DFT results

With PBEsol, we obtain for Zr2NbCN2 (Imm2) an E_form of -1.45 eV atom⁻¹. With r2SCAN, we obtain for MoGe (P6/mmm) (remark: doubtful: it includes the strain energy of another functional's geometry) an E_form of 0.07 eV atom⁻¹. Calculations on MnFeCo (I4mm) with MACE-MPA-0 (machine-learned potential) yield an E_form of 0.02 eV atom⁻¹. Calculations on AgCu2Sn (Cmcm) with PBEsol yield an E_form of 0.02 eV atom⁻¹. Calculations on Sc2Ge4TaNbO16 (C2) with PBEsol yield an E_form of -2.48 eV atom⁻¹. Calculations on WMoPt3Al7 (P312) with MS2 (remark: doubtful: it includes the strain energy of another functional's geometry) yield an E_form of -0.40 eV atom⁻¹. With PBE, we obtain for Ta2AsPO10 (C2) an E_form of -2.20 eV atom⁻¹. With PBE+D3(BJ), we obtain for Ga6P3Sb2As (C2) (remark: doubtful: it includes the strain energy of another functional's geometry) an E_form of -0.24 eV atom⁻¹. Calculations on Au3Ga3Sb2 (Pmm2) with PET-OMAD-S (machine-learned potential) yield an E_form of -0.04 eV atom⁻¹. Calculations on ordered Na0.5Li0.5AlS2 (P3m1) with PBE+D3 (remark: doubtful: it includes the strain energy of another functional's geometry) yield an E_form of -1.17 eV atom⁻¹. With PBEsol, we obtain for ordered TiGe0.5Si1.5 (C2) an E_form of -0.62 eV atom⁻¹. With LDA, we obtain for PbSeO3 (P21/m) (remark: doubtful: it includes the strain energy of another functional's geometry) an E_form of -1.09 eV atom⁻¹. In the lab, it shows a formation enthalpy of -537.6 kJ/mol, or -1.114 eV/atom (monoclinic, 298 K). With MACE-MPA-0 (machine-learned potential), we obtain for Al5Sb2P2As (C2) an E_form of -0.38 eV atom⁻¹. With BLYP, we obtain for SrPbHfTiO6 (Pmmm) (remark: doubtful: it includes the strain energy of another functional's geometry) an E_form of -3.00 eV atom⁻¹. With r2SCAN, we obtain for ordered Mg0.5Zn0.5Te (R3m) (remark: doubtful: it includes the strain energy of another functional's geometry) an E_form of -0.79 eV atom⁻¹. With rSCAN, we obtain for Ti4PdPt3Sn4 (P-43m) an E_form of -0.85 eV atom⁻¹. Calculations on LaScTa2O8 (I-4) with r2SCAN yield an E_form of -3.44 eV atom⁻¹. Calculations on a sheet of Pd3P2S8 (P-3m1) (1 layer) with LDA yield an E_form of -0.36 eV atom⁻¹. With PBEsol, we obtain for Hf3GeSi4O16 (P1) an E_form of -2.83 eV atom⁻¹. With MS2, we obtain for a two-dimensional crystal of ordered PtPdSe2Te0.5S1.5 (remark: doubtful: it includes the strain energy of another functional's geometry) an E_form of -0.19 eV atom⁻¹. With PBEsol, we obtain for C11b Cr2Al an E_form of -0.12 eV atom⁻¹. In the lab, it shows a formation enthalpy of -32.7 kJ/mol, or -0.113 eV/atom (C11). With r2SCAN, we obtain for TiNbGe4 (F222) an E_form of -0.36 eV atom⁻¹. With LDA, we obtain for MoAsF (R3m) an E_form of -0.99 eV atom⁻¹. Calculations on PbSnSSe (R3m) with LDA (remark: doubtful: it includes the strain energy of another functional's geometry) yield an E_form of -0.57 eV atom⁻¹. Calculations on a two-dimensional crystal of ZrSe3 with WC yield an E_form of -1.09 eV atom⁻¹. Calculations on TiSi2O6 (C2) with r2SCAN (remark: doubtful: it includes the strain energy of another functional's geometry) yield an E_form of -3.09 eV atom⁻¹. Calculations on Ba3As2O8 (R-3m) with SevenNet-0 (machine-learned potential) yield an E_form of -2.32 eV atom⁻¹. As measured, it has a formation enthalpy of -3421.7 kJ/mol, or -2.728 eV/atom (298.15 K). With PBE, we obtain for Sn2GeCSi8 (Cm) (remark: doubtful: it includes the strain energy of another functional's geometry) an E_form of 0.33 eV atom⁻¹. Calculations on FeTaO4 (Cmcm) with SCAN (remark: doubtful: it includes the strain energy of another functional's geometry) yield an E_form of -2.35 eV atom⁻¹. Calculations on ordered Cd0.2Zn0.8Te0.5S0.1Se0.4 (Pm) with PET-OMat-S (machine-learned potential) yield an E_form of -0.56 eV atom⁻¹. Calculations on PtNiSiGe (P21) with LDA yield an E_form of -0.54 eV atom⁻¹. With SevenNet-0 (machine-learned potential), we obtain for ordered Ba0.5Sr0.5Zr0.5Ti0.5O3 (Pmmm) an E_form of -3.19 eV atom⁻¹.